SrLaCo2N2 (No. 134) / r2SCAN meta-GGA / enthalpy of formation: -0.70 eV/atom
Bi2SbO6 (No. 15) / HSE06 hybrid DFT / calculated direct band gap: 2.82 eV / calculated E_g (with SOC): 2.78 eV / ρ: 8.62 g/cc / energy relative to competing phases: 21 meV atom⁻¹
Ni4Pt2In2N (P4/mmm), (111) surface, no spin / r2SCAN meta-GGA / surface formation energy: 1.47 J m⁻²
HfWC2 (No. 160) / r2SCAN meta-GGA / ρ: 14.06 g/cc / energy relative to competing phases: 110 meV atom⁻¹ / atomisation energy per atom: 7.91 eV/atom / density of states at the Fermi energy: 0.02 per eV per atom